{"formula": "solution equilibrium [Fe(H2O)6]^3+ + C6H12NO4^- <=> [Fe(C6H12NO4)(H2O)2]^2+ + 4 H2O with water as the solvent", "case": "ligand, in any protonation state: bicinate", "xc": "ωB97M-V/C-PCM//B3LYP-D4 with no outer waters", "remark": "the same calculation in ωB97M-V/SMD missed its lab check", "lg K for complex formation at 25 °C": 33.8}
{"formula": "amorphous In-Ga-Zn oxide (In:Ga:Zn = 4:1:1)", "case": "O atom (bonded to 1 In, 1 Ga and 1 Zn at 1.82 to 2.10 Å), defect-free, quenched sample 5", "xc": "r²SCAN with semicore states", "remark": "such values missed their lab check; a learned potential made the glass", "¹⁷O C_Q [MHz]": 4.68}
{"formula": "gaseous GaBr3(NHMe2)", "case": "name: tribromo(dimethylamine)gallium", "xc": "binary-encounter-Bethe (BEB) theory on G0W0 levels//ωB97X-D3(BJ)", "remark": "this method missed its lab check", "peak electron-impact total ionization cross section (TICS) [Å²]": 23.9}
{"formula": "NbSi2", "sg": "P6222", "case": "C trapped at a vacancy of Nb", "xc": "r²SCAN+rVV10 on rescaled r²SCAN geometries", "remark": "not checked against measurements", "base-10 logarithm of the number of vacancies per host atom needed to bind half of the carbon atoms at 100 °C": -15.0, "base-10 logarithm of the number of vacancies per host atom needed to bind half of the carbon atoms at 400 °C": -8.8, "base-10 logarithm of the number of vacancies per host atom needed to bind half of the carbon atoms at 800 °C": -5.8}